Within r2SCAN+rVV10, Cs2Ag2Cl5 (P4/mmm) is found to have a volume of 29.7 Å³/atom.

the calcium rhodium nitride CaRhN (P4/mmm) was studied in r²SCAN, where its permittivity at 633 nm (ε1) equals -6.1 and its permittivity at 633 nm (ε2) equals 14.

intermetallic CaLaInGa (F-43m) was studied in r²SCAN, where its interband ε2 (0.5 eV) equals 14, its interband ε2 (0.75 eV) equals 19, its interband ε2 (1 eV) equals 16, its interband ε2 (1.25 eV) equals 21, its interband ε2 (1.5 eV) equals 23 and its interband ε2 (2 eV) equals 31.

Within r2SCAN+rVV10, the bismuth sulfide Bi3S4 (C2/m) is found to have an electrons per atom (filled shells, Bi 6s) of 2.0, a band centre from the Fermi level (filled shells, Bi 6s) of -11.46 eV, an electrons per atom (filled shells, Bi 6p) of 2.3, an electrons per atom (filled shells, S 3p) of 4.6 and a band centre from the Fermi level (filled shells, S 3p) of -3.90 eV.

LaRh4B4 (P42/n) was studied in r²SCAN, where its mean Bader basin volume (La) equals 19.6 Å³, its mean Bader basin volume (Rh) equals 15.7 Å³ and its mean Bader basin volume (B) equals 8.2 Å³.

As2 Bi1 O8 Y1 (I-4m2) was studied in r²SCAN, where its gap slope with pressure equals -0.4 meV/GPa, its calculated gap slope with log volume equals 0.05 eV, its calculated least direct gap slope with log volume equals 0.05 eV and its hydrostatic bulk modulus equals 127 GPa.

CoNi2Pd6 (Fmmm) was studied in r²SCAN, where its formation energy equals -0.02 eV/atom.

SrYAgCl6 (P-31c) was studied in r2SCAN+rVV10, where its nearest neighbours (Y–Cl) equals 2.64 Å, its nearest neighbours (Ag–Cl) equals 2.74 Å and its nearest neighbours (Sr–Cl) equals 2.89 Å.

Within r²SCAN, intermetallic ScZrAu (Pnma) is found to have a plasma frequency of 1.06 eV, a rms Fermi velocity of 1.80 ×10⁵ m/s, a resistivity times mean free path of 92.5 ×10⁻¹⁶ Ω m², a lowest plasma frequency of 0.89 eV, a highest plasma frequency of 1.15 eV and a resistivity times mean free path along best axis of 81.7 ×10⁻¹⁶ Ω m².

intermetallic YPdZn2 (Cmcm) was studied in r²SCAN, where its formation energy equals -0.62 eV/atom.

Within r²SCAN, intermetallic Sc6Ni5Zn (Cmmm) is found to have a states at the Fermi level of 0.65 per eV per atom.

Ba2Sr (Cm) was studied in r²SCAN, where its resistivity times mean free path along worst axis equals 147 ×10⁻¹⁶ Ω m² and its spin polarisation of current equals 37 %.